Calculated properties

Crystal	Case	Method	Remark	Result
ligand-exchange pathway from RhF6 + Al(C2H5)3 to Rh(C2H5)F5 + Al(C2H5)2F in the gas phase	-	PW6B95-D3(BJ)//ωB97X-D3(BJ)	not checked against measurements; a species has a lower, rearranged form; a species is a high-lying quartet, not what would really form	reaction enthalpy ΔHr (298 K) -337.6 kJ mol⁻¹
the gas-phase abstraction Nb(CH3)3Cl2 + CH3 → Nb(CH3)3Cl + CH3Cl	-	PBE0-D3(BJ)//ωB97X-D3(BJ)	the same calculation in ωB97M-V missed its lab check on transition metals' reaction enthalpies	reaction enthalpy ΔHr (298 K) 21.1 kJ mol⁻¹
gas-phase insertion Pt(CH3)3Cp + SiF2 → Pt(SiF2CH3)(CH3)2Cp	-	PBE0-D3(BJ)//ωB97X-D3(BJ)	the same calculation in ωB97M-V missed its lab check on transition metals' reaction enthalpies	reaction enthalpy ΔHr (298 K) -297.6 kJ mol⁻¹
gas-phase protolysis PtH(CH3)(cod) + H2 → PtH2(cod) + CH4	cod: 1,5-cyclooctadiene	r2SCAN-D4//ωB97X-D3(BJ)	the same calculation in ωB97M-V missed its lab check on transition metals' reaction enthalpies	reaction enthalpy ΔHr (298 K) -55.4 kJ mol⁻¹
gas-phase reaction WF6 + Si(OH)3(Si(OH)3) → W(Si(OH)3)F5 + SiF(OH)3	second reactant: a molecular model of an oxygen vacancy, which is an Si-Si bond; surface modeled: silica	PW6B95-D3(BJ)//ωB97X-D3(BJ)	not checked against measurements	reaction enthalpy ΔHr (298 K) -29.6 kJ mol⁻¹
ligand-exchange pathway from WHCl5 + AlH3 to WH2Cl4 + AlH2Cl in the gas phase	-	PBE0-D3(BJ)//ωB97X-D3(BJ)	not checked against measurements	reaction enthalpy ΔHr (298 K) -126.8 kJ mol⁻¹
gas-phase reaction Al(CH3)(OH)2 + H2O → Al(OH)3 + CH4	-	CCSD(T)//ωB97X-D3(BJ)	-	reaction enthalpy ΔHr (298 K) -133.5 kJ mol⁻¹
gas-phase reaction VOCl3 + CH3OH → VO(CH3O)Cl2 + HCl	-	PW6B95-D3(BJ)//ωB97X-D3(BJ)	the same calculation in ωB97M-V missed its lab check on transition metals' reaction enthalpies	reaction enthalpy ΔHr (298 K) -20.1 kJ mol⁻¹
gas-phase silylation MoO2(acac)2 + SiH2Cl2 → MoO2(SiHCl2)(acac) + Hacac	Hacac: acetylacetone (enol), acac: acetylacetonate	PBE0-D3(BJ)//ωB97X-D3(BJ)	not checked against measurements; a species has a lower, rearranged form	reaction enthalpy ΔHr (298 K) 67.8 kJ mol⁻¹
ligand-exchange pathway from GeH2(CH2CH3)2 + Zn(C2H5)2 to GeH(CH2CH3)3 + ZnH(C2H5) in the gas phase	-	PBE0-D3(BJ)//ωB97X-D3(BJ)	not checked against measurements	reaction enthalpy ΔHr (298 K) -13.6 kJ mol⁻¹
the gas-phase abstraction RhH(CO)4 + F → Rh(CO)4 + HF	-	PBE0-D3(BJ)//ωB97X-D3(BJ)	the same calculation in ωB97M-V missed its lab check on transition metals' reaction enthalpies	reaction enthalpy ΔHr (298 K) -278.1 kJ mol⁻¹
the gas-phase ligand exchange TiH2Br2 + BH3 → TiH3Br + BH2Br	-	CCSD(T)//ωB97X-D3(BJ)	not checked against measurements	reaction enthalpy ΔHr (298 K) 128.4 kJ mol⁻¹
ligand-exchange pathway from ReF6 + Zn(C2H5)2 to Re(C2H5)F5 + Zn(C2H5)F in the gas phase	-	CCSD(T)//ωB97X-D3(BJ)	not checked against measurements; strong spin-orbit coupling is left out	reaction enthalpy ΔHr (298 K) -52.6 kJ mol⁻¹
gas-phase ligand exchange Ta((CH3)3CN)(N(CH3)2)3 + BH3 → TaH((CH3)3CN)(N(CH3)2)2 + BH2N(CH3)2	-	ωB97M-V//ωB97X-D3(BJ)	not checked against measurements	reaction enthalpy ΔHr (298 K) -78.9 kJ mol⁻¹; ΔG of reaction at 100 °C and 1 bar -91.7 kJ mol⁻¹; ΔG of reaction at 200 °C and 1 bar -95.6 kJ mol⁻¹; ΔG of reaction at 300 °C and 1 bar -99.5 kJ mol⁻¹; ΔG of reaction at 400 °C and 1 bar -103.4 kJ mol⁻¹
insertion reaction GeH4 + SiF2 → GeH3SiHF2 in the gas phase	-	CCSD(T)//ωB97X-D3(BJ)	-	reaction enthalpy ΔHr (298 K) -135.1 kJ mol⁻¹
the gas-phase ligand exchange TaH2I3 + SiH4 → TaH3I2 + SiH3I	-	ωB97M-V//ωB97X-D3(BJ)	not checked against measurements	reaction enthalpy ΔHr (298 K) 68.2 kJ mol⁻¹; ΔG of reaction at 100 °C and 1 bar 54.2 kJ mol⁻¹; ΔG of reaction at 200 °C and 1 bar 49.7 kJ mol⁻¹; ΔG of reaction at 300 °C and 1 bar 45.1 kJ mol⁻¹; ΔG of reaction at 400 °C and 1 bar 40.4 kJ mol⁻¹